Compound	Symmetry	Case	Method	Remark	Formation energy [eV]
Y2CoGa8	P4/mmm	neutral Ga vacancy (site 3 of 3), 33-atom cell, from the pure elements	r²SCAN	doubtful: it includes the strain energy of another functional's geometry	1.05
Ru1 Sb1 Ta1	F-43m	neutral Ta antisite on the Sb site (TaSb), vs. pure elements, 24 atoms/cell	PBE	doubtful: it includes the strain energy of another functional's geometry	2.01
Cd1 Mg2 O4 Zn1	Pmm2	neutral Zn-site vacancy (VZn), vs. pure elements, 32 atoms/cell	r²SCAN+D3(BJ)-ATM	-	4.61
Hf1 S1 Se1	P3m1	neutral Se-site vacancy (VSe), in-plane strain: +1.5% biaxial, plane: (0001), cell size: 27 atoms, μ_i = μ_i(pure element)	PET-OMat-S (machine-learned potential)	doubtful: it includes the strain energy of another functional's geometry	2.77
Cu4 Pt1	R-3m	neutral Cu-site vacancy (VCu) (next to 9 Cu and 3 Pt), 35-site supercell, μ_Cu at the Cu-rich limit	r²SCAN	doubtful: it includes the strain energy of another functional's geometry	0.91
Li4 O4 Si1	P-1	neutral O-site vacancy (VO) (site 2 of 4), vs. pure elements, 54 atoms/cell	MACE-MPA-0 (machine-learned potential)	-	6.15
scheelite-type ZrSiO4	-	neutral Zr-site vacancy (VZr), vs. pure elements, 24 atoms/cell	PBE	-	16.48
Hf3 O8 Zr1	P1	neutral H interstitial (H_i), vs. pure elements, 36 atoms/cell	PBEsol	-	2.14
Mo1 S2 Se2 Sn1	P3m1	neutral S antisite on the Mo site (SMo) (site 1 of 2), vs. pure elements, 36 atoms/cell	PET-MAD-S 1.6 (machine-learned potential)	doubtful: it includes the strain energy of another functional's geometry	5.10
Cu1 Mg1 O2	I4_1/amd	neutral Cu-site vacancy (VCu), vs. pure elements, 32 atoms/cell	LDA	-	0.88
NbWSe4	P-6m2	neutral W-on-Se antisite (next to 3 Nb), 24-atom cell, from the pure elements	LDA	doubtful: it includes the strain energy of another functional's geometry	4.83
Ga1 In1 P2	Pm	neutral Ga antisite on the In site (GaIn) (site 1 of 3), vs. pure elements, 24 atoms/cell	optB88-vdW	doubtful: it includes the strain energy of another functional's geometry	-0.61
In2Ga3AlN6	P3m1	neutral Ga vacancy (site 1 of 3), 36-atom cell, from the pure elements	r²SCAN	-	7.47
Ge1 O4 Si1	C222_1	neutral O-site vacancy (VO) (site 2 of 2), vs. pure elements, 24 atoms/cell	vdW-DF-cx	-	3.93
2H-AlN	-	neutral N-site vacancy (VN), 36-site supercell, μ_Al at the Al-rich limit	MACE-MPA-0 (machine-learned potential)	-	2.46
Al11 Ni2 Ta1 Ti2	P4mm	neutral Al-site vacancy (VAl) (site 7 of 7), vs. pure elements, 32 atoms/cell	PET-OMat-S (machine-learned potential)	-	0.37
nitratine (NaNO3)	R-3c	neutral N interstitial, 30-atom cell, from the pure elements	PET-OMat-S (machine-learned potential)	-	2.12
Al1 In1 O3	R3c	neutral H interstitial (H_i), vs. pure elements, 40 atoms/cell	PET-OMat-S (machine-learned potential)	-	1.38
Mg2CdZn2O5	R3m	neutral Zn vacancy (site 1 of 2), 30-atom cell, from the pure elements	SevenNet-0 (machine-learned potential)	-	5.29
LiC6	P6/mmm	neutral O interstitial, 42-atom cell, Li-rich	PBEsol	-	-0.36
Co1 Ni3 Si8	Cmmm	neutral Si self-interstitial (Si_i), vs. pure elements, 24 atoms/cell	MACE-MPA-0 (machine-learned potential)	-	4.12
GeBiSb3Te7	P3m1	neutral Te vacancy (site 6 of 7), 36-atom cell, from the pure elements	PBE	doubtful: it includes the strain energy of another functional's geometry	1.72
Nb1 Si4 Ta1 Ti2	Pmmm	neutral Ta-site vacancy (VTa), vs. pure elements, 32 atoms/cell	PET-OMAD-S (machine-learned potential)	-	1.69
Al4 N3 P1	P-43m	neutral N antisite on the P site (NP), vs. pure elements, 64 atoms/cell	r²SCAN	-	-3.49
In3 N4 Y1	Pm-3m	neutral Y-site vacancy (VY), vs. pure elements, 32 atoms/cell	MACE-MPA-0 (machine-learned potential)	-	7.65
Ga4 Se3 Te1	P3m1	neutral Se antisite on the Te site (SeTe), vs. pure elements, 32 atoms/cell	MACE-MPA-0+D3(BJ) (machine-learned potential)	-	-0.72
B11 ZrAg	-	neutral Ag-site vacancy (VAg), 32-site supercell, μ_Zr at the Zr-rich limit	r²SCAN+rVV10	doubtful: it includes the strain energy of another functional's geometry	1.21
LiAuI4	P21/c	neutral Li-on-Au antisite, 24-atom cell, from the pure elements	MACE-MPA-0+D3(BJ) (machine-learned potential)	-	-1.61
Ge1 Si2 Sn1	P3m1	neutral Sn-site vacancy (VSn), vs. pure elements, 36 atoms/cell	PBE	-	1.35
Al1 Ga1 In2 N4	P3m1	neutral Al antisite on the Ga site (AlGa) (site 1 of 2), vs. pure elements, 48 atoms/cell	PET-OMat-S (machine-learned potential)	-	-1.71
MgZn2O3	I-4m2	neutral O vacancy (next to 4 Zn), 30-atom cell, from the pure elements	vdW-DF-cx	-	4.39
TiCuAl2	P4/mmm	neutral Al-on-Ti antisite, 32-atom cell, from the pure elements	PBEsol	-	0.40